First-principles data

According to DFT-LDA, InAl4P2N3 (R3m) (remark: doubtful: it includes the strain energy of another functional's geometry) has a formation energy of -0.75 eV/atom.
According to GGA-PBEsol, tetragonal CuInTe2 (copper indium telluride) (#122) ([110]–[001] shear strain: +1.8%) has an E_strained − E_unstrained of 0.823 meV per atom and a shearing stress (τ) of 0.496 GPa.
According to PET-OMat-S (machine-learned potential), cubic NbMn (#221) has a vL (polycrystal) of 6.189 km s⁻¹, a polycrystalline shear wave velocity of 3.217 km s⁻¹ and an elastic Debye temperature θD of 439.7 K.
According to PET-OMat-S (machine-learned potential), Al4NAs3 (Pmm2) (remark: without LO-TO splitting) has a maximum zone-center phonon frequency (no LO-TO splitting) of 604 1/cm.
At the MACE-MPA-0 (machine-learned potential) level, HfAuAl (Amm2) shows a V/N of 18.2 Å3/atom.
According to r2SCAN-L, cubic YLaIrZn (#216) has a V/N of 22.8 Å3/atom.
At the B3LYP level, cubic potassium hexahydridosilicate shows a calculated min. direct gap of 4.216 eV.
According to SevenNet-0 (machine-learned potential), cubic CuInC4N4 (#215) has a V/N of 22.9 Å3/atom.
At the SOGGA level, AgHg2InS4 (I-42m) (+3% uniaxial strain along [001]) shows an E_strained − E_unstrained of 1.682 meV per atom and a uniaxial stress (tension positive) of 0.775 GPa.
At the r²SCAN level, orthorhombic Ni5ZnAl2 (#65) shows an electron-phonon coupling parameter of 0.101 and an average distance an electron travels between collisions at room temperature of 19.63 nm.
At the DFT-LDA level, orthorhombic Al5N2As3 (#44) shows a DOS near EF (about ±0.2 eV) of 0.055 states/eV per atom.
At the DFT-LDA level, CaHAs (Pnma) shows a me* of 0.42 m_0.
According to optB88-vdW, hexagonal Ca2Zn2GeSn (#187) (remark: without LO-TO splitting) has a maximum zone-center phonon frequency (no LO-TO splitting) of 222 1/cm.
At the r²SCAN level, orthorhombic Ag2SiTe3 (#36) shows a V/N of 30.5 Å3/atom.
According to HISS, Na2CuAsTe4 (I-42m) has a V/N of 33.5 Å3/atom.
At the r²SCAN level, CaIn2PbIBr5 (P1) shows a total (electronic + ionic) dielectric constant of 18.3.